Computed values

SrAlAuS3 in Cmcm
functional: PBEsol
remark: doubtful
CBM effective mass: 0.32 mₑ

Sr2AsCl in R-3m
functional: HSE12
CBM effective mass: 0.30 mₑ